DFT results

(001)-oriented β-BiCsS$_2$ surface, 7.2 Å thick film by PBEsol -> EA 2.5 eV
(100)-oriented Cu$_2$AgPSe$_4$ surface in #121, 14.3 Å thick film by HSE06 -> EA 4.2 eV
(100)-oriented ZnHgSeTe surface in #31, 4.3 Å thick film by HSE06 -> EA 3.4 eV
(11$\bar{2}$0)-oriented ScLaO$_3$ surface in #187, 14.8 Å thick film by mBEEF -> EA 4.0 eV